Simulation summary

One CO molecule in organosilicate glass (SiCOH) with CH3/Si = 1 (Si22C22O33H66 model) (at the bottleneck of one simulation cell, centered 1.76 Å from the nearest atom of the unperturbed glass, shortest guest–host contact O···H 2.34 Å) was studied in PBE0-D3(BJ) on r2SCAN+rVV10 geometries (remark: not checked against measurements; the glass is a bond-switching model), where its permeation barrier (highest point on the lowest-barrier path through the glass, relative to the free gas) equals 0.18 eV and its migration barrier from the lowest-energy site to the highest saddle point on the most favorable path through the glass equals 0.44 eV.
One CH4 molecule in Si27C18O45H54 model of porous organosilicate glass (SiCOH) with two methyls for every three silicon atoms was studied in rev-vdW-DF2 on r2SCAN+rVV10 geometries (remark: not checked against measurements; the glass is a bond-switching model; in some cells a lower path may be missing, or the top is approximate, as no saddle converged, or one of the path's saddles is unconfirmed, so the barrier may be too low, or the gas only turns or shifts at the saddle, or what the saddle joins is unconfirmed), where its 5-cell median of the bottleneck energy on the easiest permeation path through the glass, relative to the permeant in vacuum equals -0.11 eV and its overall diffusion barrier along the optimal minimum-energy path (MEP) through the glass, referenced to the lowest-energy site (5-cell median) equals 0.14 eV.
Within PBE0-D3(BJ) on r2SCAN+rVV10 geometries, one Ne atom in BPSG with an atomic ratio B:P:Si = 3:2:14 (modeled as Si28B6P4O75) (at the bottleneck window of one cell, a ring made up of 4 Si, 1 B, 2 P and 7 O, centered 2.02 Å from the nearest atom of the guest-free glass, shortest contact r(Ne···O) = 2.41 Å) (remark: not checked against measurements; the glass is a bond-switching model; the top is approximate, as no saddle converged) is found to have a permeation barrier (highest point on the lowest-barrier path through the glass, relative to the free gas) of 0.67 eV and a migration barrier from the lowest-energy site to the highest saddle point on the most favorable path through the glass of 0.75 eV.
Within rev-vdW-DF2 on r2SCAN+rVV10 geometries, one Xe atom in amorphous Si40C44H60 (SiC:H, [H] = 42 at.%) (remark: not checked against measurements; the glass is a bond-switching model; in some cells the top is approximate, as no saddle converged) is found to have a 5-cell median of the bottleneck energy on the easiest permeation path through the glass, relative to the permeant in vacuum of 3.58 eV and an overall diffusion barrier along the optimal minimum-energy path (MEP) through the glass, referenced to the lowest-energy site (5-cell median) of 3.07 eV.
One H2O molecule in amorphous Si40O40N18C10H14 cell representing SiOCN with 11 at.% H (at the bottleneck of one simulation cell, centered 3.09 Å from the nearest atom of the unperturbed glass, shortest guest–host contact H···O 2.18 Å) was studied in PBE0-D3(BJ) on r2SCAN+rVV10 geometries (remark: not checked against measurements; the glass is a bond-switching model; for the intact gas, which may also react with the glass; the top is approximate, as no saddle converged), where its permeation barrier (highest point on the lowest-barrier path through the glass, relative to the free gas) equals -0.45 eV and its migration barrier from the lowest-energy site to the highest saddle point on the most favorable path through the glass equals 0.32 eV.
Within PBE0-D3(BJ) on r2SCAN+rVV10 geometries, one Kr atom in hydrogenated a-SiCN containing 21 atom % H (Si46N32C26H28 supercell) (bottleneck ring of one model cell (9 Si, 4 C, 5 N), center-to-nearest-atom distance 1.28 Å in the undisturbed glass, minimum contact distance 2.17 Å (Kr···H)) (remark: not checked against measurements; the glass is a bond-switching model) is found to have a permeation barrier (highest point on the lowest-barrier path through the glass, relative to the free gas) of 3.23 eV and a migration barrier from the lowest-energy site to the highest saddle point on the most favorable path through the glass of 2.96 eV.
Within PBE0-D3(BJ) on r2SCAN+rVV10 geometries, one H2 molecule in amorphous SiOₓ with x = 1.75 (modelled as Si40O70) (at one cell's bottleneck, in a ring of 7 Si and 6 O atoms, centred 2.45 Å from the nearest atom of the undisturbed glass, closest contact H to O 2.58 Å) (remark: not checked against measurements; the glass is a bond-switching model) is found to have a permeation barrier (highest point on the lowest-barrier path through the glass, relative to the free gas) of 0.09 eV and a migration barrier from the lowest-energy site to the highest saddle point on the most favorable path through the glass of 0.24 eV.
One HCl molecule in amorphous Si4O5N2 (at one cell's bottleneck, in a ring of 6 Si, 1 N and 5 O atoms, centred 1.93 Å from the nearest atom of the undisturbed glass, closest contact H to O 2.25 Å) was studied in r2SCAN+rVV10 (remark: not checked against measurements; a learned potential made the glass; for the intact gas, which may also react with the glass), where its permeation barrier (highest point on the lowest-barrier path through the glass, relative to the free gas) equals 2.34 eV, its migration barrier from the lowest-energy site to the highest saddle point on the most favorable path through the glass equals 2.81 eV and its ZPE correction to the permeation barrier equals 0.08 eV.
Within r2SCAN on r2SCAN+rVV10 geometries, one H2 molecule in Al2SiO5 in non-crystalline form (one amorphous cell, at its Al2Si3O5 ring bottleneck, nearest atom 1.64 Å from the center in the gas-free matrix, minimum penetrant–matrix distance H–O 2.00 Å) (remark: not checked against measurements; a learned potential made the glass) is found to have a permeation barrier (highest point on the lowest-barrier path through the glass, relative to the free gas) of 1.41 eV and a migration barrier from the lowest-energy site to the highest saddle point on the most favorable path through the glass of 1.26 eV.
Within PBE0-D3(BJ) on r2SCAN+rVV10 geometries, one Ne atom in hydrogenated amorphous silicon carbonitride (SiCN:H) with 39% H (modelled as Si36N22C28H54) (remark: not checked against measurements; the glass is a bond-switching model) is found to have a 5-cell median of the bottleneck energy on the easiest permeation path through the glass, relative to the permeant in vacuum of 0.16 eV and an overall diffusion barrier along the optimal minimum-energy path (MEP) through the glass, referenced to the lowest-energy site (5-cell median) of 0.23 eV.
One CO2 molecule in carbon-doped oxide (SiCOH) with one CH3 for every three Si (amorphous Si30C10O55H30 model) (at the bottleneck of one simulation cell, centered 2.33 Å from the nearest atom of the unperturbed glass, shortest guest–host contact O···H 2.23 Å) was studied in r2SCAN+rVV10 (remark: not checked against measurements; the glass is a bond-switching model), where its permeation barrier (highest point on the lowest-barrier path through the glass, relative to the free gas) equals -0.12 eV, its migration barrier from the lowest-energy site to the highest saddle point on the most favorable path through the glass equals 0.29 eV and its ZPE correction to the permeation barrier equals 0.02 eV.
One N2 molecule in non-crystalline SiO2 with 1 mol of OH per 6 mol of Si (simulation cell Si36O75H6) (at the migration bottleneck of one glass model, inside a ring with 10 Si and 10 O members, centred 2.31 Å from the nearest atom before gas insertion, tightest contact 2.62 Å from guest N to host O) was studied in rev-vdW-DF2 on r2SCAN+rVV10 geometries (remark: not checked against measurements; the glass is a bond-switching model; the top is approximate, as no saddle converged), where its permeation barrier (highest point on the lowest-barrier path through the glass, relative to the free gas) equals 0.50 eV and its migration barrier from the lowest-energy site to the highest saddle point on the most favorable path through the glass equals 0.77 eV.